Al2WMo3 (P2/m) / PBEsol (remark: doubtful: the cell and its end members may not have kept one structure) / WMo–AlMo mixing energy (P2/m endmembers as reference) 11.12 meV per atom